DFT results

MnPb2Rb3F9 (P-3m1, trigonal) was studied in DFT-HSE06, where its theoretical lowest direct bandgap equals 4.53 eV and its theoretical band gap with SOC equals 3.41 eV.
Within DFT-HSE06, CoPtO4 (P21/c) is found to have a theoretical bandgap Eg for a single spin orientation of 2.14 eV.
Within r2SCAN+rVV10, MgRbAsI6 (P312, trigonal) is found to have a convex hull distance ΔE_hull of 56 meV/atom, an E_coh of 2.44 eV atom⁻¹, a volumetric mass density of 4.14 g/cm3 and an E_form (SOC) of -0.821 eV atom⁻¹.
Within r2SCAN+rVV10, BiSb7 (Pm) is found to have an enthalpy of formation of 0.0 eV atom⁻¹.